Relaxed structures from a DFT study of Fe on Ga's site in Ga7AlAs8 (F-43m)

They can include metastable forms and reference structures, such as a clean host or a free molecule. Learned potentials proposed many of the starting structures, and made any amorphous part.

A periodic cell (Al4As32FeGa27, charge -2, net moment 3 μB), relaxed in HSE06:
64
Lattice="0 11.3396 0 -11.3396 0 0 0 0 11.3396" pbc="T T T"
Al -5.678 0.003 0.006
Ga -0.048 0.02 0.02
Ga -2.813 2.785 0.016
Ga -8.527 2.878 0.022
Al -11.305 5.642 0.024
Ga -5.668 5.662 0.007
Ga -8.511 8.501 0.003
Ga -2.823 8.504 0.002
As -7.097 1.417 1.414
As -1.373 1.461 1.447
As -9.95 4.228 1.441
As -4.235 4.252 1.415
As -7.081 7.091 1.423
As -1.414 7.075 1.415
As -9.92 9.935 1.413
As -4.255 9.921 1.408
Ga -2.807 0.028 2.776
Fe -11.332 2.833 2.835
Ga -5.67 2.838 2.829
Ga -8.526 5.646 2.791
Ga -11.333 8.505 2.83
Ga -5.659 8.505 2.829
Ga -8.527 0.023 2.879
Ga -2.814 5.652 2.881
As -9.953 1.44 4.228
As -4.232 1.426 4.242
As -1.373 4.223 4.206
As -7.072 9.921 4.244
As -1.406 9.943 4.242
As -7.096 4.252 4.252
As -9.922 7.075 4.252
As -4.262 7.088 4.258
Ga -8.527 2.788 5.645
Ga -2.806 2.892 5.638
Ga -0.046 5.649 5.648
Al -11.294 0.018 5.651
Ga -5.654 0.012 5.655
Al -5.679 5.662 5.667
Ga -8.506 8.506 5.655
Ga -2.822 8.515 5.65
As -7.071 1.422 7.085
As -1.406 1.427 7.065
As -9.921 4.255 7.073
As -4.254 4.259 7.086
As -7.091 7.086 7.084
As -1.414 7.1 7.087
As -9.918 9.92 7.088
As -4.243 9.927 7.082
Ga -8.506 0.013 8.501
Ga -2.821 0.018 8.493
Ga -11.332 2.837 8.504
Ga -5.66 2.84 8.501
Ga -8.511 5.664 8.506
Ga -2.824 5.667 8.504
Ga -11.329 8.504 8.502
Ga -5.667 8.506 8.502
As -9.921 1.415 9.934
As -4.262 1.411 9.918
As -7.08 4.246 9.918
As -1.416 4.252 9.931
As -9.933 7.081 9.926
As -4.249 7.083 9.925
As -7.091 9.924 9.922
As -1.413 9.919 9.907

A periodic cell (Al4As32FeGa27, charge +1, net moment 2 μB), relaxed in HSE06 with forces of up to 0.13 eV/Å left:
64
Lattice="0 11.3396 0 -11.3396 0 0 0 0 11.3396" pbc="T T T"
Al -5.674 -0.001 0.002
Al -11.315 5.656 0.011
As -7.086 1.427 1.408
As -1.429 1.413 1.438
As -9.936 4.225 1.442
As -4.255 4.252 1.415
As -7.081 7.095 1.405
As -1.405 7.081 1.412
As -9.917 9.921 1.419
As -4.257 9.914 1.405
Ga -8.496 0.015 2.821
Ga -5.668 2.833 2.835
Fe -0.01 2.826 2.839
Ga -8.501 5.67 2.801
Ga -2.831 5.678 2.82
Ga -5.665 8.502 2.817
Ga -0.002 8.507 2.834
Ga -2.845 11.328 2.828
As -4.251 1.416 4.25
As -7.087 4.261 4.24
As -9.915 7.084 4.239
As -1.415 9.925 4.247
As -9.938 1.416 4.256
As -1.427 4.228 4.256
As -4.257 7.086 4.265
As -7.082 9.92 4.258
Ga -5.661 0.004 5.664
Ga -8.494 2.848 5.657
Ga -2.846 2.839 5.679
Ga -11.314 5.672 5.66
Al -5.673 5.665 5.669
Ga -8.501 8.505 5.666
Ga -2.829 8.512 5.658
Al -0.003 11.334 5.674
As -7.082 1.408 7.088
As -1.415 1.421 7.082
As -9.917 4.249 7.088
As -4.256 4.263 7.093
As -7.082 7.089 7.081
As -1.422 7.09 7.082
As -9.916 9.922 7.085
As -4.251 9.92 7.088
Ga -8.502 0.001 8.504
Ga -2.829 0.01 8.495
Ga -0.002 2.834 8.501
Ga -5.665 2.852 8.504
Ga -8.496 5.685 8.501
Ga -2.824 5.671 8.505
Ga -11.313 8.504 8.504
Ga -5.666 8.509 8.499
As -9.914 1.429 9.924
As -4.259 1.403 9.92
As -7.08 4.263 9.913
As -1.406 4.256 9.925
As -9.923 7.08 9.927
As -4.246 7.091 9.917
As -7.082 9.925 9.918
As -1.423 9.924 9.917
Ga -11.315 0.009 11.335
Ga -2.833 2.847 11.327
Ga -8.5 2.867 11.338
Ga -5.664 5.681 11.327
Ga -8.497 8.507 11.323
Ga -2.825 8.503 11.338

A periodic cell (Al4As32FeGa27, net moment 5 μB), relaxed in DD-RSH-CAM:
64
Lattice="0 11.3396 0 -11.3396 0 0 0 0 11.3396" pbc="T T T"
Al -11.335 5.665 0.001
Al -5.673 11.336 0.003
As -7.082 1.42 1.407
As -1.422 1.414 1.401
As -9.929 4.253 1.416
As -4.249 4.254 1.414
As -7.083 7.091 1.41
As -1.406 7.086 1.409
As -9.917 9.924 1.413
As -4.255 9.922 1.407
Ga -8.495 0 2.83
Ga -5.666 2.835 2.832
Fe -0.001 2.822 2.846
Ga -8.5 5.675 2.824
Ga -2.838 5.684 2.829
Ga -11.336 8.508 2.832
Ga -5.664 8.502 2.829
Ga -2.838 11.336 2.823
As -4.246 1.419 4.248
As -7.081 4.26 4.248
As -9.918 7.088 4.246
As -7.079 9.92 4.249
As -1.41 9.932 4.249
As -9.917 1.397 4.272
As -1.422 4.267 4.253
As -4.262 7.082 4.264
Ga -5.664 0.003 5.663
Ga -8.495 2.838 5.668
Ga -2.837 2.845 5.67
Ga -11.334 5.678 5.671
Al -5.673 5.665 5.673
Ga -8.502 8.506 5.664
Ga -2.83 8.51 5.661
Al -11.334 11.327 5.681
As -7.078 1.418 7.087
As -1.409 1.42 7.076
As -9.918 4.255 7.083
As -4.254 4.26 7.085
As -7.081 7.088 7.079
As -1.418 7.093 7.085
As -9.918 9.92 7.088
As -4.247 9.927 7.082
Ga -8.501 0.003 8.501
Ga -2.829 0.007 8.498
Ga -11.335 2.835 8.501
Ga -5.664 2.84 8.505
Ga -8.503 5.676 8.503
Ga -2.83 5.673 8.503
Ga -11.331 8.502 8.505
Ga -5.665 8.508 8.499
As -9.917 1.419 9.921
As -4.262 1.405 9.924
As -7.083 4.258 9.918
As -1.408 4.258 9.919
As -9.928 7.079 9.928
As -4.249 7.09 9.919
As -7.081 9.928 9.92
As -1.417 9.921 9.914
Ga -8.501 2.844 11.333
Ga -2.839 2.838 11.324
Ga -5.666 5.672 11.336
Ga -8.502 8.505 11.331
Ga -2.829 8.505 11.336
Ga -11.335 11.336 11.33

A periodic cell (Al4As32FeGa27, charge -1, net moment 4 μB), relaxed in DD-RSH-CAM:
64
Lattice="0 11.3396 0 -11.3396 0 0 0 0 11.3396" pbc="T T T"
Ga -8.505 2.864 -0.001
Al -11.322 5.657 0.01
Al -5.677 11.338 0.004
As -7.086 1.418 1.409
As -1.434 1.403 1.386
As -9.911 4.265 1.404
As -4.242 4.257 1.411
As -7.079 7.095 1.411
As -1.411 7.08 1.413
As -9.916 9.931 1.414
As -4.263 9.915 1.405
Ga -2.835 0.004 2.795
Ga -5.664 2.838 2.83
Fe -0.003 2.818 2.85
Ga -8.505 5.668 2.804
Ga -11.334 8.507 2.831
Ga -5.664 8.501 2.83
Ga -8.495 0.001 2.856
Ga -2.838 5.679 2.859
As -4.241 1.42 4.247
As -9.918 7.083 4.249
As -1.408 9.941 4.243
As -9.891 1.387 4.281
As -7.085 4.259 4.25
As -1.433 4.282 4.265
As -4.269 7.091 4.266
As -7.069 9.914 4.253
Al -11.315 -0.001 5.668
Ga -5.657 0.005 5.663
Ga -8.495 2.812 5.667
Ga -2.834 2.872 5.663
Al -5.676 5.664 5.671
Ga -0.016 5.674 5.668
Ga -8.506 8.507 5.662
Ga -2.824 8.514 5.656
As -7.069 1.416 7.094
As -1.407 1.426 7.066
As -9.917 4.254 7.077
As -4.262 4.262 7.092
As -7.084 7.087 7.079
As -1.417 7.101 7.091
As -9.921 9.92 7.089
As -4.242 9.924 7.084
Ga -8.505 0.006 8.501
Ga -2.823 0.013 8.493
Ga -11.334 2.837 8.501
Ga -5.664 2.838 8.506
Ga -8.508 5.673 8.502
Ga -2.826 5.671 8.504
Ga -11.329 8.502 8.505
Ga -5.666 8.507 8.499
As -9.918 1.418 9.926
As -4.269 1.402 9.915
As -7.08 4.257 9.912
As -1.412 4.255 9.927
As -9.932 7.079 9.928
As -4.247 7.09 9.92
As -7.084 9.928 9.921
As -1.417 9.917 9.905
Ga -0.017 -0.001 11.334
Ga -2.839 2.809 11.328
Ga -5.665 5.67 11.337
Ga -8.508 8.505 11.335
Ga -2.825 8.504 11.338

A periodic cell (Al4As32FeGa27, charge -2, net moment 3 μB), relaxed in DD-RSH-CAM:
64
Lattice="0 11.3396 0 -11.3396 0 0 0 0 11.3396" pbc="T T T"
Ga -0.021 0.005 0
Ga -8.499 2.862 0
Al -11.324 5.66 0.009
Ga -5.662 5.664 0.003
Ga -8.515 8.507 0.003
Ga -2.823 8.502 0.002
Al -5.677 11.337 0.006
As -7.083 1.416 1.409
As -1.431 1.408 1.392
As -9.899 4.277 1.391
As -4.234 4.255 1.414
As -7.077 7.097 1.405
As -1.411 7.076 1.415
As -9.918 9.941 1.417
As -4.262 9.917 1.409
Ga -2.832 0.005 2.8
Fe -11.328 2.83 2.836
Ga -5.667 2.832 2.836
Ga -8.499 5.669 2.805
Ga -5.669 8.501 2.827
Ga -0.001 8.505 2.836
Ga -8.5 0.003 2.862
Ga -2.839 5.671 2.865
As -4.232 1.423 4.245
As -9.915 7.081 4.24
As -7.07 9.915 4.246
As -1.412 9.944 4.247
As -9.899 1.387 4.281
As -7.084 4.26 4.251
As -1.431 4.274 4.259
As -4.272 7.093 4.259
Al -11.321 0 5.667
Ga -5.664 0.007 5.662
Ga -8.501 2.807 5.664
Ga -2.832 2.868 5.663
Al -5.677 5.662 5.669
Ga -0.022 5.667 5.663
Ga -8.508 8.501 5.66
Ga -2.828 8.506 5.66
As -7.072 1.423 7.093
As -1.412 1.42 7.063
As -9.917 4.252 7.066
As -4.262 4.26 7.091
As -7.082 7.084 7.075
As -1.408 7.1 7.089
As -9.924 9.923 7.085
As -4.242 9.93 7.076
Ga -8.508 0.008 8.507
Ga -2.829 0.007 8.5
Ga -5.668 2.84 8.506
Ga -0.002 2.832 8.502
Ga -8.515 5.665 8.5
Ga -2.822 5.665 8.506
Ga -11.327 8.502 8.506
Ga -5.668 8.503 8.504
As -9.916 1.429 9.926
As -4.272 1.409 9.916
As -7.077 4.261 9.909
As -1.409 4.253 9.933
As -9.93 7.08 9.927
As -4.239 7.09 9.917
As -7.082 9.931 9.923
As -1.409 9.919 9.907
Ga -2.839 2.803 11.336

A periodic cell (Al4As32FeGa27, charge +1, net moment 2 μB), relaxed in DD-RSH-CAM:
64
Lattice="0 11.3396 0 -11.3396 0 0 0 0 11.3396" pbc="T T T"
Ga -8.502 2.866 0.001
Al -11.313 5.656 0.012
Ga -2.825 8.509 0
Al -5.674 11.338 0.003
As -7.082 1.423 1.405
As -1.459 1.386 1.398
As -9.914 4.255 1.412
As -4.255 4.253 1.414
As -7.081 7.092 1.416
As -1.402 7.082 1.406
As -9.92 9.917 1.415
As -4.262 9.918 1.41
Ga -8.497 0.011 2.819
Ga -5.667 2.835 2.833
Fe -0.002 2.825 2.84
Ga -8.502 5.667 2.802
Ga -2.83 5.683 2.819
Ga -5.664 8.502 2.818
Ga -0.001 8.508 2.834
Ga -2.844 11.331 2.826
As -7.081 4.262 4.245
As -9.914 7.085 4.24
As -7.081 9.919 4.249
As -9.9 1.376 4.294
As -4.251 1.419 4.25
As -1.457 4.268 4.283
As -4.264 7.082 4.261
As -1.411 9.931 4.251
Ga -5.663 0.007 5.662
Ga -8.496 2.849 5.658
Ga -2.843 2.842 5.679
Ga -11.32 5.672 5.658
Al -5.673 5.665 5.669
Ga -8.503 8.509 5.662
Ga -2.825 8.507 5.653
Al -11.335 11.332 5.676
As -7.08 1.419 7.088
As -1.411 1.416 7.078
As -9.918 4.252 7.092
As -4.263 4.258 7.089
As -7.084 7.086 7.081
As -1.415 7.089 7.085
As -9.923 9.921 7.087
As -4.244 9.922 7.083
Ga -8.503 0.006 8.499
Ga -2.826 0.014 8.5
Ga -5.664 2.85 8.505
Ga -0.001 2.834 8.5
Ga -8.499 5.681 8.508
Ga -2.825 5.667 8.499
Ga -11.316 8.503 8.504
Ga -5.663 8.51 8.498
As -9.914 1.428 9.921
As -4.264 1.405 9.925
As -7.08 4.251 9.914
As -1.402 4.262 9.925
As -9.935 7.079 9.93
As -4.246 7.087 9.92
As -7.085 9.926 9.921
As -1.415 9.922 9.917
Ga -11.322 0.012 11.335
Ga -2.832 2.847 11.323
Ga -5.669 5.677 11.331
Ga -8.5 8.5 11.328
